First-principles data

one Zr atom on free-standing monolayer 1H-NbS2 with one S vacancy in the upper face, where it lands from above, in a periodic sheet of 47 atoms / rev-vdW-DF2 / work function on the side with the atom: 5.41 eV
O-site N dopant in amorphous InGaZnO (In/Ga/Zn = 4/2/3), O site originally coordinated by Zn (2.08 Å) and three In (2.11, 2.18 and 2.21 Å) / DFT-HSE06 (remark: a learned potential made the glass; not checked against measurements, and a related check on crystals missed; the RPA puts such levels lower in energy; one site in one model) / transition level ε(+/-) measured down from the CBM: 0.75 eV